Crystal & System & Method & Remark & Result \\
\hline
reaction SiH2SiH2* → 2 SiH2* on Si-terminated MnP-type RhSi(011) (axes b < a < c) & - & optB88-vdW//rev-vdW-DF2 & the same calculation in rev-vdW-DF2 missed its lab check & Ea from the adsorbed reactant 0.52 eV \\
elementary step Ir(CH2CHCH2)(CO)3* + * → Ir(CH2CHCH2)(CO)2* + CO* on Ir(111) & - & r²SCAN+rVV10//rev-vdW-DF2 & the same calculation in rev-vdW-DF2 missed its lab check; a bond is so stretched that an adsorbate may be little more than its pieces; a ligand is bound by another atom than usual; it probably has a faster way to split & Ea from the adsorbed reactant 0.09 eV \\
the reaction CHCHCH* → C2H2* + CH* on Si-terminated NiSi2(111) & - & rev-vdW-DF2 & this method missed its lab check & Ea from the adsorbed reactant 2.45 eV \\
reaction Mo(CH2CHCH2)(Cp)* → Mo(Cp)* + CH2CHCH2* on Mo(110) & - & RPBE//rev-vdW-DF2 & - & Ea from the adsorbed reactant 0.45 eV \\
the reaction CH2NH* → CH2* + NH* on Si-terminated Mo5Si3(110) & - & r²SCAN+rVV10//rev-vdW-DF2 & the same calculation in rev-vdW-DF2 missed its lab check; a much lower path may exist & Ea from the adsorbed reactant 1.76 eV; saddle-point energy with respect to the gaseous reactant -0.68 eV \\
dissociation of adsorbed Co(CH3C(O)CHC(CH2)O) into Co* and CH3C(O)CHC(CH2)O* on Co(0001) & - & RPBE//rev-vdW-DF2 & - & Ea from the adsorbed reactant 0.68 eV \\
CH3C(CH)CH2* → CH2C(CH)CH2* + H* on Ru(10-15) & - & RPBE//rev-vdW-DF2 & - & Ea from the adsorbed reactant 0.35 eV \\
CH2CHCCH* → CHCHCCH* + H* on Rh(211) & - & RPBE//rev-vdW-DF2 & - & Ea from the adsorbed reactant 0.52 eV; saddle-point energy with respect to the gaseous reactant -1.94 eV \\
the reaction SiBr3* → SiBr2* + Br* on W(110) & - & RPBE//rev-vdW-DF2 & a reactant or product has no intact minimum; further bonds break past the saddle & Ea from the adsorbed reactant 0.04 eV \\
surface reaction Mo(HCl)(NH2)Cl3(ads) → Mo(NH2)Cl3(ads) + HCl(ads) on Mo/N-terminated β-Mo2N(001) & - & rev-vdW-DF2 & this method missed its lab check & Ea from the adsorbed reactant 0.21 eV \\
reaction Ni(acac)2* → Ni(CH3C(O)CC(CH3)O)(acac)* + H* on Al/Ni-terminated NiAl(110) precovered with 7.3 CH3 per nm² & 1.64 nm² cell, acac: acetylacetonate & optB88-vdW//rev-vdW-DF2 & the same calculation in rev-vdW-DF2 missed its lab check on clean surfaces' barriers & Ea from the adsorbed reactant 2.29 eV; saddle-point energy with respect to the gaseous reactant 1.16 eV \\
the reaction SiHOC(CH3)(CHC(CH3)(O))* → SiOC(CH3)(CHC(CH3)(O))* + H* on Si-terminated CoSi2(111) & - & r²SCAN+rVV10//rev-vdW-DF2 & the same calculation in rev-vdW-DF2 missed its lab check & Ea from the adsorbed reactant 1.12 eV \\
reaction Ni(CH2CHCH2)(Cp)* → Ni(CH2CHCH2)* + (Cp)* on Ni/Si-terminated NiSi(010) (axes b < a < c) & - & rev-vdW-DF2 & this method missed its lab check; the path may rise further; only an estimate, as no saddle converged & Ea from the adsorbed reactant 0.09 eV; saddle-point energy with respect to the gaseous reactant -2.05 eV \\
the reaction Al(CH3CH(CH2)CH3)(hfac)* → Al(hfac)* + CH3CH(CH2)CH3* on Al-terminated θ-CuAl2(001) & hfac: hexafluoroacetylacetonate & rev-vdW-DF2 & this method missed its lab check & Ea from the adsorbed reactant 1.22 eV \\
the reaction SiHF2* → SiHF* + F* on Si/Ti-terminated C54-TiSi2(131) (axes a < b < c) & - & optB88-vdW//rev-vdW-DF2 & the same calculation in rev-vdW-DF2 missed its lab check & Ea from the adsorbed reactant 0.15 eV \\
bond scission in MoCl5* yielding MoCl4* + Cl* on hexagonal MoSi2(10-11) terminated by Si atoms & - & r²SCAN+rVV10//rev-vdW-DF2 & the same calculation in rev-vdW-DF2 missed its lab check; the surface itself rearranges; it probably has a faster way to split & Ea from the adsorbed reactant 0.33 eV; saddle-point energy with respect to the gaseous reactant -3.15 eV \\